With r²SCAN+rVV10, we obtain for an unsupported 6-cation-layer (100) slab cleaved from ferroelectric o-ZrO2 (Pca21) (Lu-doped in the second cation plane, 2 Zr replaced and 1 O removed per 1×2 cell of 51 Å², no adsorbates, polar axis c) (remark: not checked against measurements; the doped film is only metastable) a Lu substitution energy, bixbyite-structure Lu2O3 consumed and monoclinic ZrO2 produced of 0.481 eV per Lu and a change in vacuum-level offset upon doping (face nearer the dopants minus far face) of -0.34 eV.
Calculations on a Zr atom (in Cl3Zr; bonded to 3 Cl, and to 3 O of the surface) of reacted ZrCl4 (split into Cl3Zr (on Ga and O) and Cl (on Ga)) on beta-Ga2O3 (010) (clean surface) (adsorbate coverage of 0.73 per nm²) with r²SCAN+rVV10 (remark: the surface is metastable, as it has a lower form; other products may be lower) yield a length of the shortest zirconium–chlorine bond of 2.38 Å, a distance from Zr to its farthest bonded Cl neighbor of 2.67 Å, a shortest Zr–O_surf bond distance of 1.94 Å, a d_max(Zr–O_surf) of 2.24 Å and a vertical position with respect to the top non-H surface atom prior to adsorption of 1.6 Å.
With B3LYP-D4/C-PCM, we obtain for the aqueous cleavage of the Ta-O bond of TaO(OH)2-OTaO(OH)2 (a cluster model of Ta2O5) by HF2⁻ (no further explicit waters, etchant at 1 mol/L, a path on which the metal first binds the new group) (remark: this method missed its lab check; rough, as its top isn't a saddle; the metal has fewer neighbors than in many solids, so may react far more easily than its film; the metal may hold too few waters; with so few waters the barrier may be far off; ωB97M-V's barriers on metals are below measured ones; forms with a further bridge, which can be much lower, were left out) a ΔG(lower → upper point) at T = 25 °C using the barrier-determining pair from ωB97M-V of 45.7 kJ mol⁻¹.
With rev-vdW-DF2 with HSE06 band edges, we obtain for Si substituting for Ga (Si_Ga) in Ga7AlAs8 (space group #216) (ordered-alloy cell, site 4a, As coordination number 4, mean distance to these As atoms 2.46 Å, with elemental reference states as the atomic chemical potentials) (remark: not checked against measurements) a defect formation energy at mid-gap of 0.83 eV and a most stable charge state with the Fermi level at midgap of 1 e.
Calculations on single Re atom on suspended single-layer 1H-WSe2 with one V_Se in the top face with HSE06+rVV10 on r²SCAN+rVV10 geometries (remark: not checked against measurements; from below, a trap on the path costs more to leave; assumes that the spin changes freely; leaving the opening costs more) yield an E_a for penetration of the sheet from above, from the landing site of 2.50 eV and an energy barrier for penetration through the sheet from below, measured from the landing site of 0.37 eV.
With DD-RSH-CAM, we obtain for Ga on Zn's site in Zn4SeS3 (space group P-43m) (an ordered alloy) (remark: this method missed its lab check) a (+1/-1) thermodynamic transition level above the valence band edge of 3.37 eV and a (+1/-1) thermodynamic transition level below the conduction band edge of 0.33 eV.
Calculations on a Co atom (bonded to 7 C, and to Ga of the surface) of intact adsorbed CoCp(CO)2 on clean GaAs(110) (adsorbate coverage of 0.74 per nm²) with r²SCAN ΔSCF on r²SCAN+rVV10 geometries (remark: its lab check passed, but had no case like this; its calibration, in a metal, may not carry over; less sure, as electrons probably drifted into a level that the hole pulls down; less sure for a transition metal in a compound) yield a Co 2p3/2 binding energy (referenced to the vacuum level of the adsorbate-free surface, calibrated to one measured line) of 785.97 eV.
With BEEF-vdW on rev-vdW-DF2 geometries, we obtain for an ordered monolayer of the phosphonic acid C4H11O3P (R-PO(OH)2 → RPO3H* + ½ H2, R = butyl) on clean β-Mo2N(001) slab (grafting density 3.69 molecules/nm², 2 per simulation cell) (remark: not checked against measurements; r2SCAN+rVV10's magnetism here may be an artefact; the uncoated surface has a lower, rebuilt form; protons moved, so the layer isn't quite the equation's product) an energy of reaction per attached molecule starting from the unfunctionalised substrate and the gas (negative if downhill) of -2.91 eV.
Calculations on one impact of a neutral 25 eV Cl atom on initially bare Si(100), with buckled dimers (p(2×2)), after adding 13.5 F per nm² (incident along the normal, aimed at a point 0.1 Å from the highest Si atom, on a line that passes 1.30 Å from F 0.8 Å above the top and 1.50 Å from F 0.6 Å above the top, slab at 0 K, depths below the host's highest atom, negative above it) with r²SCAN molecular dynamics (remark: one trajectory, not a mean) yield a depth z of the projectile 0.8 fs into the simulation of -3.79 Å, a depth z of the projectile 6.1 fs into the simulation of -3.16 Å, a depth z of the projectile 11.5 fs into the simulation of -2.53 Å, a depth z of the projectile 17 fs into the simulation of -1.92 Å, a depth z of the projectile 23.2 fs into the simulation of -1.41 Å and a depth z of the projectile 27.9 fs into the simulation of -1.29 Å.
Calculations on Hf-substituted anatase TiO2 (I41/amd) ([Hf] = 1.8×10²¹ cm⁻³, 6.25% of Ti sites) (periodic dopants in the neutral charge state, lattice vectors of the r2SCAN-relaxed undoped host, spin-orbit effects omitted) with r²SCAN (remark: not checked against measurements) yield an electron–dopant coupling strength (RMS matrix element × cell volume, Δk = 0.66 Å⁻¹, 0.12 eV from the CB edge) of 38 eV Å³.
With r²SCAN ΔSCF on r²SCAN+rVV10 geometries, we obtain for an F atom (bonded to N; one of 3 alike) of intact adsorbed NF3 on adsorbate-free W(110) (adsorbate coverage of 0.88 per nm²) (remark: its lab check passed, but had no case like this; at best metastable, as a reacted form is lower) a F 1s core-level binding energy relative to E_F (calibrated against one experimental peak) of 686.00 eV.
Calculations on wurtzite GaN with Be on 12.5% of the cation sites and Ge on 12.5% of the cation sites (stress-free, one quasi-random Ga36Be6Ge6N48 cell) with DFT-LDA (remark: not checked against measurements) yield a static relative permittivity ε_r normal to c at constant strain of 10.05 and a static relative permittivity ε_r along c at constant strain of 11.22.
With transition-state theory with Eckart tunneling on r²SCAN-D4//ωB97X-D3(BJ), we obtain for the gas-phase protolysis Pt(CH3)3Cp + HCl → Pt(CH3)2CpCl + CH4 (remark: the same calculation in ωB97M-V missed its lab check on rates) a common logarithm of the high-pressure limiting rate coefficient in cm³ molecule⁻¹ s⁻¹ at 300 °C of -24.1.
Calculations on P on W's site in amorphous WSi2 (mean over sites) with PBEsol on r²SCAN geometries (remark: not checked against measurements; a learned potential made the glass; some hops differ from the host atom's; only 2 sites gave a value; sites were chosen for an easy hop of the host's atom) yield a solute–vacancy binding energy for an adjacent W vacancy (positive = attraction) of 0.44 eV and a vacancy-mechanism activation energy referenced to W self-diffusion, ΔE_m − E_b with E_b positive for attraction of -1.33 eV.
Calculations on a Zn atom (bonded to 4 O; 3.24 Å from the defect) at an O vacancy (charge +2; the missing O was bonded to 2 In and 2 Zn; nearest metals In at 2.4 Å, Zn at 2.5 Å, Zn at 2.7 Å, In at 2.8 Å and Zn at 2.9 Å) in non-crystalline In-Zn oxide of metal composition In:Zn = 1:2 with LAK on r²SCAN geometries (remark: such values missed their lab check; a learned potential made the glass; includes a lasting rearrangement of the glass) yield a zinc-67 quadrupolar coupling C_Q of 27.3 MHz.
Calculations on the reaction GeCl4(g) → GeCl3* + Cl* (dissociative adsorption) at the two atoms of one dimer (bare Ge and bare Ge) on otherwise H-saturated Ge(001)(2×1) (cell cross-section 2.56 nm² parallel to the surface) with r²SCAN+rVV10 yield a d(Ge–Ge) at the TS (bond formed) of 3.40 Å, a transition-state interatomic distance of the Cl–Ge bond made in the reaction of 2.60 Å, a R(Ge-Cl) in the transition-state geometry, bond broken of 2.23 Å and a ν_i(TS), lower bound of 87 cm-1.
With GGA-PBEsol, we obtain for diffusion of the pair of substitutional Sn and a vacancy on Si sites along the (114)[1-10] symmetric tilt grain boundary in C11b MoSi2 (remark: not checked against measurements) a migration energy along [1-10] of 3.30 eV, a migration energy along [22-1] of 4.16 eV and a lowest-direction migration energy relative to bulk of 2.43 eV.
With TASK on r²SCAN+rVV10 geometries, we obtain for a shorted Hf0.5Zr0.5O2-based FeCAP (Pca21 phase, (001) orientation) with CoSi2(001) electrodes terminated by silicon (8 cation planes thick, ordered alloy, fluorite-type CoSi2 strained to fit the film, abrupt single-domain model, polarization counted from cubic fluorite, with 1/2 O removed for each outermost cation at its top interface, polarized toward the top interface) (remark: not checked against measurements; the electrode is strained by up to 5.1%) an out-of-plane electric field E_z inside the film (negative if antiparallel to P) of -1.4 MV/cm.
Calculations on the reaction IrCp(CO)* → Ir(CO)* + (Cp)* on Ir(211) with harmonic transition-state theory on r²SCAN+rVV10//rev-vdW-DF2 (remark: the same calculation in rev-vdW-DF2 missed its lab check on barriers; an adsorbate's ring lies on the surface, and has nearly left its metal; the barrier may be far too high, as the top wasn't joined to the reactant; no saddle, as the path falls straight to the products) yield a log10(k_f/s⁻¹) at 200 °C of 9.3, a log10(k_f/s⁻¹) at 300 °C of 10.0 and a log10(k_f/s⁻¹) at 400 °C of 10.4.
Calculations on Sc substituting for Al (Sc_Al) in rhombohedral perovskite lanthanum aluminate (ground-state structure at each charge state q) with HSEsol (remark: rough, as the host's stress is far from linear; not checked against measurements) yield a pressure derivative of the (+1/0) level position above the valence-band maximum of -4 meV/GPa and a pressure coefficient of E_C − ε(+1/0) of -7 meV/GPa.
Calculations on the reaction O-Mn(EtCp)* + H2 → O-MnH* + EtCpH (co-reactant's ligand exchange; following O-H* + Mn(EtCp)2 → O-Mn(EtCp)* + EtCpH; the grafted Mn is bonded to one O and one OH of the surface) on α-cristobalite SiO2(101) with 4.9 single silanols per nm² (1.63 nm² cell) with transition-state theory on r²SCAN+rVV10 (remark: this method missed its lab check on barriers; the products lie above the transition state) yield a log rate (base 10, s⁻¹ per free site) with the gas at 1 Torr as the initial state, at 100 °C of -9.3, a log rate (base 10, s⁻¹ per free site) with the gas at 1 Torr as the initial state, at 200 °C of -6.5, a log rate (base 10, s⁻¹ per free site) with the gas at 1 Torr as the initial state, at 300 °C of -4.7 and a log rate (base 10, s⁻¹ per free site) with the gas at 1 Torr as the initial state, at 400 °C of -3.5.
Calculations on gaseous MgMeCl (name: chloro(methyl)magnesium) with binary-encounter-Bethe (BEB) theory on G0W0 levels//ωB97X-D3(BJ) (remark: not checked against measurements) yield a σ_ion (total, electron impact, 100 eV) of 9.17 Å², a σ_ion (total, electron impact, 200 eV) of 6.88 Å², a σ_ion (total, electron impact, 500 eV) of 3.86 Å² and a σ_ion (total, electron impact, 1000 eV) of 2.29 Å².
Calculations on the cleavage of the Y–O bond of the yttrium silicate cluster model Y(OH)2(H2O)-OSi(OH)3 by HF2⁻ in water (explicit solvation by 3 further H2O, 1 mol dm⁻³ etchant, mechanism in which the metal first coordinates the new ligand) with ωB97M-V/SMD//B3LYP-D4 (remark: this method missed its lab check; the metal has fewer neighbors than in many solids, so may react far more easily than its film; the metal may hold too few waters; ωB97M-V's barriers on metals are below measured ones; forms with a further bridge, which can be much lower, were left out) yield a gas-phase electronic contribution to ΔG‡ at 25 °C of 49.1 kJ mol⁻¹, an implicit-solvent correction to the activation free energy at 25 °C of -15.4 kJ mol⁻¹, a thermal enthalpy term ΔH‡_therm of the Gibbs energy of activation at 25 °C of -2.3 kJ mol⁻¹ and a -TΔS term in the Gibbs free energy barrier at 25 °C of 4.6 kJ mol⁻¹.
With HSE, we obtain for an oxygen–indium divacancy (V_O–V_In) in IGZO (InGaZnO4) (space group #10) (cation-ordered, In site with 6 O neighbours (mean 2.19 Å) and O site with 3 In + 1 Zn neighbours (mean 2.12 Å), moment 1 μB in charge state +2 and 2 μB in charge state +1, metastable configuration at charge +2) (remark: may be a broken-symmetry spin state; one charge is never the lowest (negative U); one charge would lose its carrier to a band; the carrier's state changes on the way, so the curve is extrapolated; from an extrapolated curve; such barriers missed their lab check, and real ones can be far lower) a classical electron-capture energy barrier from the crossing of the configuration-coordinate curves, initial charge +2 of 0.80 eV.
With PBEsol ΔSCF on r²SCAN+rVV10 geometries, we obtain for a Si atom (in H8NSi3; bonded to 3 H and N) of reacted trisilylamine (split into H8NSi3 (on Cu) and H (on Cu)) on adsorbate-free Cu(100) (adsorbate coverage of 0.99 per nm²) (remark: its lab check passed, but had no case like this; other products may be lower) a Si 2p3/2 core-level binding energy relative to E_F (calibrated against one experimental peak) of 100.97 eV.
With ωB97M-V//r²SCAN+rVV10, we obtain for NF3 adsorbed on an amorphous HfO2 surface carrying 6.7 F per nm² (coverage 0.84 per nm², reacted: split into NO (with O from the surface, unbound) and 3 × F (on Hf), 3 F-N bonds opened) (remark: not checked against measurements; one small patch, and a learned potential made the glass; the surface is metastable, as it has a lower form; other products may be lower) an energy change on reactive adsorption of the gas-phase molecule (negative if exothermic) of -5.09 eV.
Calculations on an O dangling bond (backed by one Si) with added H near the interface of SiO2 on Si(001) under 1.5% biaxial tension (5.4 Å into the a-SiO2 from interface 1) with r²SCAN (remark: one site in one model; shallow levels aren't counted; a lower structure may be missing) yield a charge state stable for all Fermi levels in the Si band gap of 0.00 e.
Calculations on an ordered monolayer of the thiol C10H5F17S (R-SH → RS* + H*, R = 1H,1H,2H,2H-perfluorodecyl, H* on a surface anion) on bare tetragonal SrTiO3(001), TiO2-ended (grafting density 1.65 molecules/nm², 1 per simulation cell) with rev-vdW-DF2 (remark: this kind of calculation missed its lab check; such tilts were far too large) yield an angle between the chain axis and the surface normal of 65 °.
Calculations on an O vacancy with added N near the interface of amorphous Al2O3 on amorphous In3GaZn2O8 (2.6 Å into the amorphous In3GaZn2O8 from interface 1) with HISS (remark: one site in one model; the defect moves or rebonds away from this site; a lower structure may be missing; includes a wider rearrangement of the stack; an unsure charge correction; not checked against measurements) yield a detachment energy of nitrogen as a free atom when the Fermi level lies at the valence band edge of amorphous In3GaZn2O8 of 9.64 eV and a detachment energy of nitrogen as a free atom when the Fermi level lies at midgap of amorphous In3GaZn2O8 of 4.86 eV.
Calculations on one Fe atom on free-standing monolayer graphene with a pore from four removed atoms (one C and its three nearest neighbours) edged by 6 atoms each bearing one H (at the first-order saddle point of the penetration path) with r²SCAN+rVV10 yield a ΔE_def(sheet) of 1.16 eV.
Calculations on an In atom (bonded to 5 O; 2.76 Å from the defect) at an O vacancy (charge +2; the missing O was bonded to 4 In; nearest metals In at 2.2 Å, In at 2.4 Å, In at 2.7 Å, In at 2.8 Å and In at 3.5 Å) in amorphous InGaZnO_x (In/Ga/Zn molar ratio 10/1/1) with r²SCAN (remark: such values missed their lab check, which had only other elements; a learned potential made the glass) yield a C_Q(¹¹⁵In) of 324 MHz and a quadrupolar asymmetry of 0.35.
Calculations on ZrI3/D0_23-ZrAl3(110) (Al-terminated) with detailed balance with unit sticking on rev-vdW-DF2 (remark: this method missed its lab check on binding energies) yield a log10 k_des (s⁻¹) at 200 °C of -18.1, a log10 k_des (s⁻¹) at 300 °C of -11.9 and a log10 k_des (s⁻¹) at 400 °C of -7.6.